mBEEF run on gamma-MoC (P-6m2), +1.5% biaxial strain in the (0001) plane, other dimensions held finished: computed bandgap = 0.0 eV [experiment: unstrained MoC (NaCl type, Fm-3m): band gap 0 eV (a metal, no gap)]
HSE06+D3 run on AsFH6Si (No. 160) finished: volume = 15 Å^3/atom